* NiSc2O4 (P4122): r²SCAN+U formation enthalpy -3.09 eV atom⁻¹
* cubic intermetallic LuMn26Co27 (Pm-3m, #221): PBEsol formation enthalpy 0.07 eV atom⁻¹
* CaPoO3 (R3c): r²SCAN formation enthalpy -1.98 eV atom⁻¹
* Hf16AgC12S8 (P-3m1): r²SCAN formation enthalpy -1.23 eV atom⁻¹
* rhombohedral Th2C (thorium carbide) (R-3m, #166): r²SCAN+D4 formation enthalpy -0.26 eV atom⁻¹
* monoclinic AlAsS3 (C2/m, #12): r²SCAN+rVV10 formation enthalpy -0.67 eV atom⁻¹
* rhombohedral gallium monotelluride (R3m, #160): HSE06+D3 formation enthalpy -0.40 eV atom⁻¹; vs experimental value: GaTe (C2/m): formation enthalpy = -78.8 kJ/mol, or -0.40835 eV/atom (298 K, calorimetry)
* hexagonal Nb3S4 (niobium sulfide) (P6_3/m, #176): B3LYP formation enthalpy -1.26 eV atom⁻¹
* rhombohedral LuMo(PO4)3 (R3c, #161): r²SCAN formation enthalpy -2.52 eV atom⁻¹
* Sc3Ti2Ge3 (P63/mcm): PBEsol formation enthalpy -0.85 eV atom⁻¹
* cubic W3Os2SiC (Fd-3m, #227): PBEsol formation enthalpy -0.09 eV atom⁻¹
* TiRe2FeAl2 (C2/m): r²SCAN formation enthalpy -0.22 eV atom⁻¹
* hexagonal SrLa2Y5NiBi6S2 (P6_3mc, #186): r²SCAN+rVV10 formation enthalpy -1.36 eV atom⁻¹
* YNb4S8 (P63/mmc): r²SCAN formation enthalpy -1.56 eV atom⁻¹
* Ni8Pt8B (I4/mmm): r²SCAN formation enthalpy -0.11 eV atom⁻¹
* tetragonal FeNiSi4 (iron nickel silicide) (P4/mmm, #123): r²SCAN formation enthalpy -0.18 eV atom⁻¹
* monoclinic BiO(HCO3) (P2_1/c, #14): r²SCAN+rVV10 formation enthalpy -1.40 eV atom⁻¹
* orthorhombic Cu5MnSe4 (copper manganese selenide) (Imma, #74): r²SCAN formation enthalpy -0.30 eV atom⁻¹
* orthorhombic Li2MgSiS4 (Pnma, #62): HSE06 formation enthalpy -1.27 eV atom⁻¹
* monoclinic Ba2SrBeO4 (barium strontium beryllium oxide) (P2_1/c, #14): r²SCAN+rVV10 formation enthalpy -2.94 eV atom⁻¹
* tetragonal ErSnTe (erbium tin telluride) (P4/nmm, #129): r²SCAN formation enthalpy -1.06 eV atom⁻¹
* antiperovskite La3InO: r²SCAN+rVV10 formation enthalpy -1.63 eV atom⁻¹
* rhombohedral lithium scandium oxide (R-3m, #166): r²SCAN formation enthalpy -3.20 eV atom⁻¹
* Ag3BiCu3O8 (R-3m): r²SCAN formation enthalpy -0.54 eV atom⁻¹